Compound & Theory & Remark & Result \\
\hline
a-Ge0.06Sb0.23Te0.227Se0.483 & r2SCAN+D3 & a learned potential made the glass & energy of formation -0.099 eV/atom \\
a-HfSiOxNy (Hf:Si = 87:13, O:N = 93:7) & r2SCAN+rVV10 & a learned potential made the glass; this method failed its lab check; its conductivities tend to be low & thermal conductivity (Allen-Feldman, 100 K) 0.386 W/mK; thermal conductivity (Allen-Feldman, 150 K) 0.530 W/mK; thermal conductivity (Allen-Feldman, 200 K) 0.640 W/mK; thermal conductivity (Allen-Feldman, 250 K) 0.722 W/mK; thermal conductivity (Allen-Feldman, 400 K) 0.856 W/mK; thermal conductivity (Allen-Feldman, 500 K) 0.899 W/mK \\
amorphous Mg–Al–B–Si–O (19 at.% Mg, 14.7 at.% Al, 6 at.% B, 3.4 at.% Si and 56.9 at.% O) & r2SCAN+rVV10 & a learned potential made the glass & Cahill-Watson-Pohl minimum thermal conductivity at room temperature 1.3 W/mK; glass-limit thermal conductivity from Cahill's formula for T ≫ ΘD 1.7 W/mK; speed of sound (longitudinal) 7.38 km/s; transverse sound speed cT 4.02 km/s \\
a-Al0.5Hf0.33Y0.17O1.665 & r2SCAN+rVV10 & a learned potential made the glass & specific heat capacity in the harmonic approximation at 500 K 0.505 kJ/(kg K); specific heat capacity in the harmonic approximation at 600 K 0.526 kJ/(kg K) \\
a-B0.49Si0.3Al0.21O1.65 & r2SCAN+rVV10 & a learned potential made the glass & ρ 2.102 g/cm3; Young's modulus E 49.759 GPa; average cation coordination 3.556; mean nearest-neighbour bond distance 1.550 Å; formation energy E_f -2.785 eV/atom \\
amorphous Ta80Hf20 oxide & r2SCAN+rVV10 & a learned potential made the glass & specific heat capacity in the harmonic approximation at 500 K 0.341 kJ/(kg K); specific heat capacity in the harmonic approximation at 600 K 0.353 kJ/(kg K) \\
amorphous Si36Al35Y29 oxide & r2SCAN+rVV10 & a learned potential made the glass & specific heat capacity in the harmonic approximation at 500 K 0.771 kJ/(kg K); specific heat capacity in the harmonic approximation at 600 K 0.811 kJ/(kg K) \\
a-Al0.67Sc0.33O1.5 & r2SCAN+rVV10 & a learned potential made the glass & specific heat capacity in the harmonic approximation at 500 K 0.933 kJ/(kg K); specific heat capacity in the harmonic approximation at 600 K 0.977 kJ/(kg K) \\